DFT results

GGA-PBEsol run on Na2AcYSe4 (space group P2/m) (remark: without LO-TO splitting) finished: top zone-centre optical mode = 193 cm-1
MS2 run on InGaAlP3 (space group P3m1) (remark: doubtful) finished: electron effective mass m* = 0.16 m_e
PET-MAD-S 1.6 (machine-learned potential) run on Hg6SeSTe4 (space group C2) finished: volume = 31.4 Å3/atom
GGA-PBEsol run on Cs2SeI4 (space group I4/mmm), -2.4% biaxial strain in the (001) plane finished: wavenumber of the lowest-lying optical phonon at the Brillouin zone centre (negative if imaginary) = 12.50 cm-1, ε∞ (isotropic average) = 4.350, polarization-averaged long-wavelength refractive index = 2.086
HSE run on SrCu2Si2 (space group I4/mmm) finished: theoretical band-gap energy = 0.00 eV
GGA-PBEsol run on BiAuF6 (space group Fm-3m) finished: volume = 20.2 Å3/atom
DFT-LDA run on CaMgSe2 (space group P4/mmm) finished: theoretical band-gap energy = 1.16 eV
r²SCAN run on Sr4ZnCuO6 (space group C2/m) finished: maximum site-projected spin moment = 0.572 Bohr magnetons
GW (G₀W₀@PBE) run on KLi2Sb (space group Fm-3m) finished: theoretical lowest direct bandgap = 2.682 eV
r²SCAN run on MgBiSe2Br (space group C2/m) finished: electron effective mass m* = 0.33 m_e
r²SCAN run on YLuO3 (space group Pnma), +4.5% biaxial strain in the (001) plane, other dimensions held finished: ε∞ (isotropic average) = 4.085, polarization-averaged long-wavelength refractive index = 2.021
PET-OMat-S (machine-learned potential) run on CrFe4Cu (space group F-43m) finished: wavenumber of the lowest-lying optical phonon at the Brillouin zone centre (negative if imaginary) = 91.71 cm-1